Simulation summary

With ωB97M(2)//PBE0-D3(BJ), we obtain for the gas-phase reaction Zn(OiPr)2 → Zn(OH)(OiPr) + propene (remark: not checked against measurements) an activation enthalpy at 298 K (one step) of 252.5 kJ/mol. Calculations on wurtzite GaN alloyed with B at 4.17% of the cation sites ((0001) film, biaxial strain ε = -2%, one Ga₄₆B₂N₄₈ quasirandom cell, lowest-lying unconstrained +P to −P path found, 48 f.u.) with HSE06 on r²SCAN+rVV10 geometries (remark: not checked against measurements) yield a switching barrier of 115.9 meV per formula unit.